Simulation summary

cubic K2SiF6 (Fm-3m), +2% biaxial strain in the (001) plane / PET-OMat-S (machine-learned potential) / ΔE vs. the undeformed cell: 1.221 meV per atom / mean biaxial stress (tension positive): 0.602 GPa
rhombohedral C₄GePb₅ (R3m), 3 GPa / PBE+D3(BJ) / density of electronic states g(E) within roughly 0.2 eV on either side of the Fermi level: 0.189 states/eV per atom
trigonal Mg₂O₃Zn (P-3m1), uniaxial strain ∥ [0001]: -1% / GW (G0W0@PBE) / computed E_g (direct): 5.228 eV
BaPbSn2O6 (P4/mmm) / DFT-PBEsol / bulk modulus B_0: 157 GPa
monoclinic N₃Nb₅V (Cm), -0.75% equibiaxial strain in (001) / DFT-PBE / density of electronic states g(E) within roughly 0.2 eV on either side of the Fermi level: 0.446 states/eV per atom / ΔE vs. the undeformed cell: 2.050 meV per atom / mean biaxial stress (tension positive): -3.414 GPa
Cd2SnS2Se (Imm2) / DFT-PBEsol / ρ_calc: 6.153 g/cm3 / mean nearest-neighbour (NN) spacing: 2.744 Å / length of lattice vector a: 3.957 Å / lattice parameter b: 5.630 Å / c-axis lattice parameter: 11.79 Å / average Cd-site bond length (6 nearest neighbors): 2.774 Å
Ta3VO10 (Pm) / HSEsol / computed E_g (direct): 2.715 eV
trigonal ordered Hf₀.₅Ti₀.₅N (P-3m1) / DFT-PBEsol / V/N: 11 Å3/atom